Computed values

formula  symmetry  functional  net magnetic moment μ [Bohr magnetons per atom]
CoAl  P-6m2  LDA  0.17